Calculated properties

Within GAM, CaAl2Te4(100) (P4/nbm) (8.0 Å thick film) is found to have an ionization energy of 5.6 eV.